crystal; space group; system; method; remark; result
gaseous CF3NO⁻; -; doublet, anion of: trifluoronitrosomethane; ωB97X-D3(BJ); -; "minimum Hirshfeld charge on a single F atom -0.15 e; Hirshfeld charge of the most positive fluorine atom -0.14 e; charge on the C atom from Hirshfeld population analysis (HPA) 0.15 e; charge on the N atom from Hirshfeld population analysis (HPA) -0.33 e; charge on the O atom from Hirshfeld population analysis (HPA) -0.38 e; minimum stockholder (Hirshfeld) spin population at an individual F atom 0.01"
the reaction MoO2Br2* + H* → MoO2Br* + HBr* on Si-terminated Mo3Si(110); -; -; optB88-vdW//rev-vdW-DF2; "the same calculation in rev-vdW-DF2 missed its lab check; only an estimate, as no saddle converged"; activation barrier from reactants adsorbed at infinite separation 1.60 eV
TiSi; Pnma; Si lattice sites left vacant at random, 12.0 per 100 lattice sites, or 24% of the Si sites; PBEsol; "the lattice partly rebuilt itself on relaxing; a cell changed shape, which a film might not allow; not fully relaxed"; "ρ_calc 4.18 g/cc; volume change relative to the perfect crystal with the same number of lattice sites (uncertainty at least 0.5 percentage points) -5.4 %"
CH₃O adlayer on the Al-terminated RuAl (100) facet; -; 1.07 nm² cell; r2SCAN+rVV10//rev-vdW-DF2; not checked against measurements; "average formation energy per adsorbate at a coverage of 0.9 nm⁻², relative to gas-phase CH₄, H₂O and H₂ -0.19 eV; average formation energy per adsorbate at a coverage of 2.8 nm⁻², relative to gas-phase CH₄, H₂O and H₂ -0.25 eV; average formation energy per adsorbate at a coverage of 5.6 nm⁻², relative to gas-phase CH₄, H₂O and H₂ -0.21 eV; average formation energy per adsorbate at a coverage of 7.4 nm⁻², relative to gas-phase CH₄, H₂O and H₂ -0.16 eV; average formation energy per adsorbate at a coverage of 8.4 nm⁻², relative to gas-phase CH₄, H₂O and H₂ -0.11 eV; average formation energy per adsorbate at a coverage of 11.2 nm⁻², relative to gas-phase CH₄, H₂O and H₂ 0.23 eV"
third transition state in the aqueous cleavage of the Si-O bond of Si-OH at a corner of the cage Si4O6, whose other corners bear H (a cluster model of SiO2) by HF; -; "3 further explicit waters, etchant at 1 mol/L, associative path; at this point: Si-O forms"; B3LYP-D4/C-PCM; -; "length of the Si–O bond to the leaving group 1.831 Å; magnitude of the imaginary frequency ν‡ 78 1/cm; incipient Si–O bond length 2.951 Å; entering group–reaction centre–leaving group angle 81 degrees"
free-standing α-PbO₂-type (Pbcn) SnO₂(110) slab with 5 cation layers; -; indexed on a 4.7 × 5.7 × 5.2 Å cell, bare; r2SCAN+rVV10; "the same calculation in HSE06 missed its lab check; the k-mesh can miss a band edge"; IP (bulk VBM, average of both sides) 7.92 eV
V_O + 1H defect complex in a-InGaZnO₄ (270 K/ps quench); -; charge +1, with H bonded to Ga at 1.60 Å, and 2.54 Å from the nearest O; r2SCAN; "a learned potential made the glass; this method's wavenumbers just missed their lab check"; "highest harmonic wavenumber of H 1745 1/cm; QTAIM charge of H -0.45 e"
pair of neutral Ca and W atoms in vacuum; -; lowest electronic state found, positive if the W end is positive; scalar-relativistic r2SCAN; -; "dipole moment at a separation of 0.3 Å -2.72 D; dipole moment at a separation of 0.35 Å -1.18 D; dipole moment at a separation of 0.4 Å -0.90 D; dipole moment at a separation of 0.45 Å -1.15 D; dipole moment at a separation of 0.5 Å -1.28 D; dipole moment at a separation of 0.6 Å -0.96 D"
YPtIn; P6̄2m; r2SCAN structure; r2SCAN+SOC; -; "(ρ₀λ)_a, constant mean free path 26.5 ×10⁻¹⁶ Ω m²; product of bulk resistivity and electron mean free path for current along c, with constant mean free path 11.0 ×10⁻¹⁶ Ω m²; resistivity × mean free path (constant MFP, based on direction-averaged conductivity) 18.1 ×10⁻¹⁶ Ω m²"
amorphous Ga₂O₃; -; "Ga atom (with a share of the trapped electrons; neighbours O at 1.86, 1.88 and 1.92 Å; nearest metal Ga at 2.41 Å; 4.73 Å from the defect) at interstitial H (charge -1; as a hydroxyl; nearest metals Ga at 2.4 Å, Ga at 2.5 Å, Ga at 2.5 Å, Ga at 2.6 Å and Ga at 2.9 Å)"; LAK ΔSCF on r2SCAN geometries; "not checked against measurements; a learned potential made the glass; metals trap two of the electrons, and in HSE06 such forms are almost never as stable as charge +1; without the cell's charged background, about 0.2 eV higher per unit of positive charge"; ΔBE(Ga 2p) relative to the Ga mean in the defect-free film -0.36 eV
Ta₄N₅; I4/m; -; rev-vdW-DF2; -; "top of the phonon spectrum, neglecting LO/TO splitting 711 1/cm; zero-point energy 0.068 eV per atom; vibrational contribution to the molar entropy at 298 K, per mole of formula units 185.6 J/(mol K)"
clean copper (111) surface; -; (diethylamino)trimethylsilane adsorbed, 0.88 nm² cell, gas at 10 Pa; transition-state theory on r2SCAN+rVV10; -; log10 of the equilibrium fractional coverage by the intact molecule at 250 °C, ignoring reactions -5.1
phosphorus adatom layer on the silicon-terminated (112) surface of the tetragonal polymorph of MoSi₂; -; 1.24 nm² cell; rev-vdW-DF2; "the surface itself rearranges; lies above a mixture of thinner and denser layers in rev-vdW-DF2"; "Φ(θ = 9.7 nm⁻²) 5.21 eV; average Bader charge per adsorbate at a coverage of 9.7 nm⁻² -0.77 e"
S on the Al site at the coincidence interface between RuAl(110) and N-terminated TiN(111); -; one solute atom per 1.64 nm², matched at 13:21 surface cells, rotated by 11.3°, TiN strained by 1.7% and -1.2%; PBEsol; "the same calculation in r2SCAN missed its lab check; an idealized interface, with no sites tried inside the TiN"; ΔW_sep per solute atom (Rice-Wang), solute on the RuAl fracture surface, negative for embrittlement -1.38 eV
AlN:Gd (33.3 cat%), layered hexagonal structure with the layers fixed flat; -; clamped to the wurtzite phase's (0001) plane at 0% biaxial strain, one quasi-random Al32Gd16N48 cell; HSE06 on r2SCAN+rVV10 geometries; "not checked against measurements; 4f levels left out"; "highest occupied eigenvalue with the wurtzite film's set to zero (anion alignment) 0.61 eV; E_CBM − E_CBM(wurtzite film), aligned at the anions -0.43 eV"
adsorbate-free Ru(0001); -; "N atom (in C6H14NSi; bonded to 2 C and Si) of reacted SiH3(NiPr2) (split into C6H14NSi (on Ru) and 3 × H (on Ru)), coverage 0.99 per nm²"; RPBE ΔSCF on r2SCAN+rVV10 geometries; "not checked against measurements; other products may be lower"; ΔBE(N 1s) vs. N bonded to 2 C and Si in SiH₃(NiPr₂)(g) (adsorbate-free surface work function added) -0.88 eV
Pt_5 on NH-terminated TiN(111), NH filling every site of the next N layer; -; lowest form found, unreacted with the surface; r2SCAN+rVV10; "this method missed its lab check; a larger cell may hold a lower, longer shape; rests on an intact structure that is metastable against reacting with the surface; an idealized termination"; "E_b/n relative to isolated adatoms (positive = attractive) 1.62 eV; reaction energy for cluster(N) → cluster(N−1) + isolated adatom, all adsorbed 2.37 eV; energy per atom relative to the bulk metal 2.28 eV; average energy per atom needed to remove all atoms of the cluster from the surface to vacuum as free atoms 3.83 eV; energy to split into supported clusters of 3 and 2 atoms 2.67 eV"
As_Rh defect 5.2 Å below the Rh(110) surface; -; -; r2SCAN+rVV10 on rescaled rev-vdW-DF2 geometries; the same calculation in rev-vdW-DF2 missed its lab check on pure metals; formation energy of substitutional As at the Rh site relative to AsH₃(g) − 3/2 H₂(g) and Rh(s) -0.85 eV
clean tungsten (110) surface; -; "reaction [C5H14NSi]* + HfCp(OMe)3 → OMe* + [C5H14NSi]Hf(C5H5)(OMe)2* (HfCp(OMe)3 = (cyclopentadienyl)trimethoxohafnium) at a full inhibitor layer of (dimethylamino)trimethylsilane (bound by SiMe3(NMe2) → SiC5H14N* + ½ H2; 2.0 per nm²), 1.48 nm² cell"; r2SCAN+rVV10; -; "q_B(reacting W, TS) from Bader charge analysis 0.29 e; q_B(reacting N, TS) from Bader charge analysis -1.47 e; q_B(reacting Hf, TS) from Bader charge analysis 2.50 e; q_B(reacting O, TS) from Bader charge analysis -1.22 e"
Mo(CO)6 adsorbed on α-quartz SiO2(0001) with 9.7 geminal silanols per nm²; -; coverage 0.70 per nm², intact; r2SCAN+rVV10; this method missed its lab check; electronic adsorption energy ΔE_ads, exothermic negative -0.60 eV
NiAl; Pm3̄m; unsupported (110) film with a thickness of 1.21 nm, made, 6 atomic layers; PBEsol on rescaled r2SCAN geometries; not checked against measurements; "excess energy with respect to bulk at 0 K 0.218 eV per atom; excess energy per unit nominal surface area at 0 K 1.81 J/m2"
reaction of NH₃ with SiF₃–OSi(OH)₃ (model compound for SiO₂) that cleaves the Si–O linkage in aqueous solution; -; 3 further explicit waters, etchant at 1 mol/L, associative path; ωB97M-V/SMD//B3LYP-D4; "this method missed its lab check; the change with temperature is unreliable"; "maximum Gibbs energy rise from the reactants or any on- or off-path minimum to a later transition state at 80 °C 71.6 kJ mol⁻¹; log10 of the Eyring rate constant per bond (s⁻¹) at 80 °C and 1 M etchant 2.3"
gaseous Zr(NMe2)2(OH)2⁻; -; doublet, anion of: bis(dimethylamido)dihydroxozirconium; ωB97X-D3(BJ); the ion is at best metastable; "charge on the Zr atom from Hirshfeld population analysis (HPA) 0.47 e; Hirshfeld charge per dimethylamido ligand -0.41 e; Hirshfeld charge on each OH ligand -0.32 e; Hirshfeld ρ_s(Zr) 0.81; integrated Hirshfeld spin density on each dimethylamido ligand 0.06; spin population of each hydroxido ligand (Hirshfeld) 0.04"
amorphous In-Ga-Zn oxide (In:Ga:Zn = 5:1:6); -; "In atom (neighbours O at 2.05, 2.13, 2.14, 2.18 and 2.19 Å; nearest metal Ga at 3.05 Å; 3.72 Å from the defect) at interstitial H (charge +1; as a hydroxyl; nearest metals Zn at 2.4 Å, Zn at 2.4 Å, In at 2.5 Å, Zn at 2.8 Å and In at 2.9 Å)"; HSE06 ΔSCF on r2SCAN geometries; "not checked against measurements; a learned potential made the glass; without the cell's charged background, about 0.2 eV higher per unit of positive charge"; ΔBE(In 3d) relative to the In mean in the defect-free film 0.10 eV
dissociation of adsorbed CH₃O into adsorbed CH₃ and O on Mo/N-terminated β-Mo₂N(001); -; -; rev-vdW-DF2; not checked against measurements; reaction energy at infinite separation of the adsorbed species -0.66 eV
monoclinic HfO₂; P2₁/c; substitutional Co impurity at the Hf site, net spin 4 μB at charge +1 and 5 μB at charge 0, in a metastable form at charge +1; HSE06; "the same atoms are lower as another defect; may be a broken-symmetry spin state"; "ΔQ in the one-dimensional configuration coordinate diagram (+1/0) 3.21 amu^½ Å; peak atomic displacement for the +1/0 charge-state pair 0.15 Å"
wurtzite GaN alloyed with Sr and Ti at 8.33% and 8.33% of the cation sites, respectively; -; stress-free, one quasi-random Ga40Sr4Ti4N48 cell, uniform polarization reversal through the layered hexagonal structure; PBEsol; "the same calculation in r2SCAN+rVV10 missed its lab check; real films switch at far lower fields"; "theoretical intrinsic coercivity from the steepest slope of the polarization-reversal path, forward 34.8 MV/cm; ideal coercive field from the steepest point of the switching energy profile, backward 34.8 MV/cm"
amorphous indium gallium zinc oxide with an atomic ratio of In:Ga:Zn = 1:3:6; -; "Ga atom (with a share of the trapped electrons; neighbours O at 1.89, 1.92 and 1.97 Å; nearest metal Ga at 2.41 Å; 1.69 Å from the defect) at an O vacancy holding one H (charge -1; as H on metal; the missing O was bonded to 1 In, 2 Ga and 1 Zn; nearest metals Ga at 1.7 Å, Ga at 1.7 Å, Zn at 1.9 Å, In at 2.6 Å and Ga at 3.2 Å)"; r2SCAN; "not checked against measurements; a learned potential made the glass; metals trap two of the electrons, and in HSE06 such forms are almost never as stable as charge +1; without the cell's charged background, about 0.2 eV higher per unit of positive charge; with the core hole its sign may differ"; "Ga 1s BE shift (initial state only) vs. mean Ga BE of the defect-free film 0.25 eV; initial-state ΔBE(Ga 1s) vs. the same atom without the defect -0.18 eV"
indium-doped wurtzite Al₀.₇₅Sc₀.₂₅N (8.33% of cation sites); -; stress-free, one quasi-random Al32Sc12In4N48 cell, uniform polarization reversal through the layered hexagonal structure; r2SCAN+rVV10; -; "saddle-point volume per cation site 22.11 Å^3; axial ratio c/a of the saddle-point configuration 1.278; calculated VBM–CBM gap (at the transition state) 2.38 eV"
CoCp(CO)2 adsorbed on bare AlN(10-10); -; coverage 1.08 per nm², intact; RPBE-D3//r2SCAN+rVV10; not checked against measurements; electronic adsorption energy ΔE_ads, exothermic negative -3.02 eV
gaseous Fe(Me-amd)3; -; Me-amd: N,N'-dimethylacetamidinato; PBE0-D3(BJ); a ground state's spin is unsure; "dipole moment 0.04 D; orbital energy of the HOMO -5.18 eV; calculated HOMO/LUMO gap, ΔE_H-L 3.88 eV; zero-point vibrational energy 1026.5 kJ mol⁻¹; entropy at 298 K and standard pressure 778 J/(mol K); harmonic IR peak position of the most intense band 1607 1/cm"
gas-phase reaction Ru(cyclo[CHCHCHCHN])(EtCp) + Si(OH)4 → Ru(OSi(OH)3)(EtCp) + cyclo[CHCHCHCHNH]; -; "second reactant: a molecular model of a silanol, in a model with no Si-H; surface modeled: silica"; ωB97X-D3(BJ); the new group bends back onto the metal, which a surface may not allow; "length of the new ruthenium–oxygen bond in the first reaction product 2.04 Å; Ru-O Mayer BO (bond formed, product 1) 0.49; net atomic charge of Ru in the first product by Hirshfeld partitioning 0.37 e"